Compound & Symmetry & Case & Functional & Result \\
\hline
HfS5SeSn2 & Cm & -3% [001] uniaxial strain & PET-MAD-S 1.6+D3(BJ) (machine-learned potential) & ΔE vs. the undeformed cell 2.491 meV atom⁻¹; stress along the uniaxial loading direction (positive for tension) -1.210 GPa \\
Al3Ga3S3Se2Te & P31m & under biaxial strain of -1% in the (0001) plane & r²SCAN+D3(BJ) & ΔE vs. the undeformed cell 1.947 meV atom⁻¹; direction-averaged in-plane stress σ_ip (positive for tension) -1.305 GPa \\
Eu2FeH6 & Fm-3m & under biaxial strain of -1% in the (001) plane & MACE-MPA-0 (machine-learned potential) & ΔE vs. the undeformed cell 0.908 meV atom⁻¹; direction-averaged in-plane stress σ_ip (positive for tension) -1.377 GPa \\
Tl3TeBr & C2/m & +3% biaxial strain in the (100) plane, other dimensions held & r²SCAN & ΔE vs. the undeformed cell 7.523 meV atom⁻¹; direction-averaged in-plane stress σ_ip (positive for tension) 0.996 GPa \\
AlAs2Ga2P & P3m1 & under biaxial strain of +0.75% in the (0001) plane & PET-OMat-S (machine-learned potential) & ΔE vs. the undeformed cell 1.274 meV atom⁻¹; direction-averaged in-plane stress σ_ip (positive for tension) 1.161 GPa \\
LaNa2S3ScSe & Pm & under biaxial strain of +2% in the (010) plane & optB86b-vdW & ΔE vs. the undeformed cell 4.843 meV atom⁻¹; direction-averaged in-plane stress σ_ip (positive for tension) 1.747 GPa \\
Ba2Br2HgO2 & C2/m & -1.2% [001] uniaxial strain & GGA-PBEsol & ΔE vs. the undeformed cell 0.484 meV atom⁻¹; stress along the uniaxial loading direction (positive for tension) -0.505 GPa \\
Ag2BaF8Ti & P2/m & under biaxial strain of +0.75% in the (100) plane & r²SCAN+rVV10 & ΔE vs. the undeformed cell 0.512 meV atom⁻¹; direction-averaged in-plane stress σ_ip (positive for tension) 0.703 GPa \\
ordered AlP0.6Sb0.4 & R3m & under biaxial strain of -4.5% in the (10-10) plane & r²SCAN & ΔE vs. the undeformed cell 47.33 meV atom⁻¹; direction-averaged in-plane stress σ_ip (positive for tension) -7.139 GPa \\
Cd5HgSe4Te2 & P3m1 & +4.5% [11-20] uniaxial strain & DFT-LDA & ΔE vs. the undeformed cell 6.882 meV atom⁻¹; stress along the uniaxial loading direction (positive for tension) 1.739 GPa \\
GeMgP2 & I-42d & +2.25% shear deformation between [100] and [001] & GGA-PBEsol & ΔE vs. the undeformed cell 1.547 meV atom⁻¹; shear stress σ_s 1.005 GPa \\
chalcopyrite AgAlS2 & - & -1% [001] uniaxial strain & GGA-PBEsol & ΔE vs. the undeformed cell 0.231 meV atom⁻¹; stress along the uniaxial loading direction (positive for tension) -0.354 GPa \\
AlInN3Sc & P3m1 & under biaxial strain of +2% in the (0001) plane & PET-OMat-S (machine-learned potential) & ΔE vs. the undeformed cell 12.12 meV atom⁻¹; direction-averaged in-plane stress σ_ip (positive for tension) 8.538 GPa \\
Cu2SSe3SiZn & Cm & under biaxial strain of +0.8% in the (001) plane & PET-OMat-S+D3(BJ) (machine-learned potential) & ΔE vs. the undeformed cell 0.706 meV atom⁻¹; direction-averaged in-plane stress σ_ip (positive for tension) 0.679 GPa \\
HfO3Pb & R3m & -2.25% (0001) biaxial strain, out-of-plane dimension fixed & PET-OMat-S+D3(BJ) (machine-learned potential) & ΔE vs. the undeformed cell 17.04 meV atom⁻¹; direction-averaged in-plane stress σ_ip (positive for tension) -8.908 GPa \\
NiV2 & Fmmm & under biaxial strain of +2% in the (010) plane & PET-OMat-S (machine-learned potential) & ΔE vs. the undeformed cell 7.725 meV atom⁻¹; direction-averaged in-plane stress σ_ip (positive for tension) 4.590 GPa \\